First-principles data

crystal & space group & method & result \\
\hline
hilgardite-1A (Ca2B5O9Cl·H2O) & - & r2SCAN & H–O nearest-neighbor distance 0.97 Å; B–O nearest-neighbor distance 1.36 Å; H–Cl nearest-neighbor distance 2.27 Å; Ca–O nearest-neighbor distance 2.38 Å \\
Ba4Nb14O23 & Cmmm & r2SCAN & Nb–O nearest-neighbor distance 1.99 Å; Ba–O nearest-neighbor distance 2.84 Å \\
BaCa2P2 & P-3m1 & r2SCAN+rVV10 & Ca–P nearest-neighbor distance 2.86 Å; Ba–P nearest-neighbor distance 3.40 Å \\
O3W & Pnma & r2SCAN & W–O nearest-neighbor distance 1.90 Å \\
LaOSr & C2/m & r2SCAN+rVV10 & La–O nearest-neighbor distance 2.35 Å; closest Sr–Sr contact distance 4.16 Å \\
CuO14S2Te2Tm2 & P-1 & r2SCAN & S–O nearest-neighbor distance 1.46 Å; Te–O nearest-neighbor distance 1.88 Å; Cu–O nearest-neighbor distance 1.94 Å; Tm–O nearest-neighbor distance 2.22 Å \\
L10 FePd & - & r2SCAN & Fe–Pd nearest-neighbor distance 2.68 Å \\
ordered Mg0.2Hg0.8Te & P3m1 & r2SCAN+rVV10 & Mg–Te nearest-neighbor distance 2.79 Å; Hg–Te nearest-neighbor distance 2.82 Å \\
As3Cd4Cs & P4/mmm & r2SCAN+rVV10 & Cd–As nearest-neighbor distance 2.70 Å; Cs–As nearest-neighbor distance 3.83 Å \\
YSF & P63/mmc & r2SCAN & Y–F nearest-neighbor distance 2.33 Å; Y–S nearest-neighbor distance 2.74 Å \\
CsCdAuS2 & Cmme & r2SCAN+rVV10 & Au–S nearest-neighbor distance 2.32 Å; Cd–S nearest-neighbor distance 2.59 Å; Cs–S nearest-neighbor distance 3.52 Å \\
AlBa3P3 & Cmce & r2SCAN+rVV10 & Al–P nearest-neighbor distance 2.41 Å; Ba–P nearest-neighbor distance 3.21 Å \\
Ho2MgSe4 spinel & - & r2SCAN+rVV10 & Mg–Se nearest-neighbor distance 2.59 Å; Ho–Se nearest-neighbor distance 2.83 Å \\
WMoO4 & Cmmm & r2SCAN+U & W–O nearest-neighbor distance 1.91 Å; Mo–O nearest-neighbor distance 2.11 Å \\
BaNdInO4 & P21/c & r2SCAN & In–O nearest-neighbor distance 2.10 Å; Nd–O nearest-neighbor distance 2.30 Å; Ba–O nearest-neighbor distance 2.67 Å \\
Ca3P4Si2 & P2_1/c & r2SCAN & Si–P nearest-neighbor distance 2.22 Å; Ca–P nearest-neighbor distance 2.88 Å \\
O7OsPr3 & Cmcm & r2SCAN & Os–O nearest-neighbor distance 1.97 Å; Pr–O nearest-neighbor distance 2.31 Å \\
AlSi2Yb2 & P4/mbm & r2SCAN & closest Si–Si contact distance 2.37 Å; Al–Si nearest-neighbor distance 2.69 Å; Yb–Si nearest-neighbor distance 2.90 Å \\
CaNb4O8 & Cm & r2SCAN & Nb–O nearest-neighbor distance 1.95 Å; Ca–O nearest-neighbor distance 2.26 Å \\
NaFe(SO4)F·2H2O & P2_1/m & r2SCAN+U & H–O nearest-neighbor distance 0.98 Å; S–O nearest-neighbor distance 1.46 Å; Fe–F nearest-neighbor distance 2.00 Å; Na–F nearest-neighbor distance 2.26 Å \\
InNbO3 & R-3 & r2SCAN & Nb–O nearest-neighbor distance 1.91 Å; In–O nearest-neighbor distance 2.44 Å \\
LuBiO4 & C2/c & r2SCAN & Bi–O nearest-neighbor distance 2.03 Å; Lu–O nearest-neighbor distance 2.23 Å \\
AlH6LiMg & P321 & r2SCAN & Al–H nearest-neighbor distance 1.73 Å; Li–H nearest-neighbor distance 1.85 Å; Mg–H nearest-neighbor distance 1.91 Å \\
AuCuO4Y2 & P-6m2 & r2SCAN & Cu–O nearest-neighbor distance 1.81 Å; Au–O nearest-neighbor distance 2.02 Å; Y–O nearest-neighbor distance 2.28 Å \\